Computed values

A C atom (bonded to H, O and C) of intact adsorbed butanal on dried amorphous SiO2, with strained, exposed Si and 1.4 free OH per nm² (coverage 0.69 per nm²) was studied in PBEsol ΔSCF on r²SCAN+rVV10 geometries (remark: its lab check passed, but had no case like this; one small patch, and a learned potential made the glass; the surface is metastable, as it has a lower form; at best metastable, as a reacted form is lower; less sure, as electrons probably drifted into a level that the hole pulls down), where its C 1s BE (vs. E_vac of the adsorbate-free surface, one-point calibration to experiment) equals 294.18 eV.
Within PBEsol ΔSCF on r²SCAN+rVV10 geometries, a C atom (in C5H5Mg; bonded to H, 2 C and Mg; one of 3 alike) of reacted MgCp2 (split into C5H5Mg (on O and Zn) and C5H5 (on In)) on bare, unpassivated amorphous InGaZnO4 (coverage 0.86 × 10¹⁴ cm⁻²) (remark: its lab check passed, but had no case like this; one small patch, and a learned potential made the glass; other products may be lower) is found to have a C 1s BE (vs. E_vac of the adsorbate-free surface, one-point calibration to experiment) of 290.14 eV.
A C atom (in C7H20NSi, which has no bond to the surface; bonded to 3 H and Si; C-Si 1.87 Å) of reacted SiMe3(NEt2) (turned into C7H20NSi (with H from the slab, with no bond to the surface)) on H-covered Ru(0001) (θ = 1 ML, fcc sites) (coverage 0.99 × 10¹⁴ cm⁻²) was studied in PBEsol ΔSCF on r²SCAN+rVV10 geometries (remark: its lab check passed, but had no case like this; other products may be lower; a charge-transfer final state, so the main line may lie higher), where its C 1s binding energy (referenced to the Fermi level, calibrated to one measured line) equals 286.14 eV.
A C atom (bonded to 3 H and C) of intact adsorbed EtI on a-HfO2 functionalized with OH at 6.7 groups/nm² (coverage 0.84 × 10¹⁴ cm⁻²) was studied in r²SCAN ΔSCF on r²SCAN+rVV10 geometries (remark: its lab check passed, but had no case like this; one small patch, and a learned potential made the glass), where its C 1s BE (vs. E_vac of the adsorbate-free surface, one-point calibration to experiment) equals 289.90 eV.
Within r²SCAN ΔSCF on r²SCAN+rVV10 geometries, a C atom (in C8H10O2Ru; bonded to 2 H, C and Ru; one of 2 alike) of the adsorbed product of the step Ru(dmbd)(CO)3 → Ru(dmbd)(CO)2* + CO* (dmbd = 2,3-dimethylbutadiene) on pristine Co(0001) (coverage 1.19 × 10¹⁴ cm⁻²) (remark: its lab check passed, but had no case like this; the product may have lower forms) is found to have a C 1s binding energy (referenced to the Fermi level, calibrated to one measured line) of 283.42 eV.
A C atom (bonded to O and 2 C; C-O 1.27 Å, C-C 1.39 to 1.54 Å) of intact adsorbed hexafluoroacetylacetone (enol) on a-Al2O3 functionalized with OH at 7.2 groups/nm² (coverage 0.90 × 10¹⁴ cm⁻²) was studied in PBEsol ΔSCF on r²SCAN+rVV10 geometries (remark: its lab check passed, but had no case like this; one small patch, and a learned potential made the glass; the surface is metastable, as it has a lower form; less sure, as electrons probably drifted into a level that the hole pulls down), where its C 1s BE (vs. E_vac of the adsorbate-free surface, one-point calibration to experiment) equals 293.13 eV.
A C atom (bonded to H, 2 C and Hf; one of 5 alike) of intact adsorbed HfCp(NMe2)3 on bare Mo(110) (coverage 0.89 per nm²) was studied in RPBE ΔSCF on r²SCAN+rVV10 geometries (remark: its lab check passed, but had no case like this; the hole is probably overscreened in this small cell; a charge-transfer final state, so the main line may lie higher), where its C 1s binding energy (referenced to the Fermi level, calibrated to one measured line) equals 285.21 eV.
A C atom (in CH3; bonded to 3 H, and to O of the surface) of reacted SiMe3(NMe2) (split into C4H12NSi (on Ir and O) and CH3 (on O)) on O-covered Ir(111) (0.25 ML, fcc sites, 2×2) (coverage 0.98 × 10¹⁴ cm⁻²) was studied in PBEsol ΔSCF on r²SCAN+rVV10 geometries (remark: its lab check passed, but had no case like this; other products may be lower), where its C 1s binding energy (referenced to the Fermi level, calibrated to one measured line) equals 286.04 eV.